Task: estimate the BEEF-vdW on rev-vdW-DF2 geometries result for an ordered monolayer of the sulfonic acid C10H5F17O3S (R-SO3H → RSO3* + ½ H2, R = 1H,1H,2H,2H-perfluorodecyl) on unmodified aluminum (111) (2.9 molecules per nm², 1 per cell) (remark: not checked against measurements).
Answer: work function of the uncoated surface 4.26 eV